DFT results

[TASK] ZnGeO2 [Cmc21, #36]: reciprocal of the direction-averaged inverse hole effective mass = 0.747 m0
[SevenNet-l3i5 (machine-learned potential)] PtRu3SiGe3 [Pm, #6]: minimum optical phonon frequency ω_min at the Γ point (imaginary modes negative) = 73.79 cm-1
[r²SCAN] SrPbSn2O6 [I-42m]: calculated Eg = 2.21 eV
[GGA-PBEsol] NaBiSe2 [R-3m, #166]: mass density = 6.129 g/cc, average distance from each atom to its closest neighbor = 2.958 Å, lattice constant a = 4.168 Å, unit cell dimension c = 21.06 Å, mean Na-site bond distance (CN = 6) = 3.021 Å [lab value: NaBiSe2 (NaCl type, disordered cations, Fm-3m): density = 6.4 g/cm³ (powder, pycnometer)]
[PBE0] CdHgSnS4 [I-4, #82]: calculated direct gap Eg,dir = 2.593 eV
[GGA-PBEsol] V2O5 [I4/mmm, #139] (remark: doubtful: it includes the strain energy of another functional's geometry): formation energy per atom = -2.13 eV/atom [lab value: V2O5 (orthorhombic, Pmmn): formation enthalpy = -1551 kJ/mol (298 K)]
[GGA-PBEsol] Nb2TaGeO8 [Pmm2, #25], under 2 GPa: N(E) within ~0.4 eV of EF = 0.362 states/eV per atom
[GGA-PBEsol] RuCuAl2 [P4/mmm], -3% biaxial strain in the (100) plane: mean atomic volume = 12.8 A^3/atom
[r²SCAN] cubic Rb3Bi, +1.5% uniaxial deformation along [111]: E_strained − E_unstrained = 0.789 meV/atom, uniaxial normal stress (compression negative) = 0.362 GPa
[GGA-PBE] dhcp Al: minimum optical phonon frequency ω_min at the Γ point (imaginary modes negative) = 79.05 cm-1
[r²SCAN] Ru3Cu2NiAl6 [Cmmm, #65], -3.6% axial strain along [010] at fixed cross-section: N(E) within ~0.4 eV of EF = 0.272 states/eV per atom, E_strained − E_unstrained = 19.82 meV/atom, uniaxial normal stress (compression negative) = -14.02 GPa
[GGA-PBEsol] TiW [Cmmm, #65], (001) in-plane biaxial strain of -2%: distance from tungsten to the furthest atom in its first coordination sphere = 2.734 Å, strain perpendicular to the (001) plane = 2.221 %
[GGA-PBE] CsRbGe2Cl6 [P4/mmm] (remark: doubtful: it includes the strain energy of another functional's geometry): formation energy per atom = -1.34 eV/atom
[HSEsol] Ge3Si [P63mc], -2.4% biaxial strain in the (0001) plane, other dimensions held: calculated direct gap Eg,dir = 1.185 eV
[rSCAN] In3P2Sb [I-4m2], at 4.5 GPa: calculated Eg = 0.59 eV
[GGA-PBE] RuPt5GeSi5 [Pm, #6]: mean atomic volume = 14.8 A^3/atom